First-principles data

DFT (r2SCAN) run on Fe₅NiAl₆ (space group Cmmm, #65) finished: formation energy = -0.28 eV per atom
r2SCAN shifted to the HSE06 gap run on Li2BaV2O7 (space group R32) finished: refractive index at 589 nm (across c) = 1.80, refractive index at 589 nm (along c) = 1.77
r2SCAN+rVV10 run on C₆H₁₆N₂O₆P₂Pb (space group C2/c, #15) finished: mean Bader basin volume (N) = 9.2 Å³, mean Bader basin volume (H) = 5.5 Å³, mean Bader basin volume (Pb) = 24.4 Å³, mean Bader basin volume (C) = 8.6 Å³, mean Bader basin volume (P) = 3.5 Å³, mean Bader basin volume (O) = 17.6 Å³
r2SCAN+rVV10 run on alpha-zirconium molybdate finished: field gradient Vzz (Mo) = 4.45 ×10²¹ V/m², field gradient's asymmetry (Mo) = 0.60, quadrupole coupling size (Mo) = 2.37 MHz, highest NQR line (Mo) = 0.668 MHz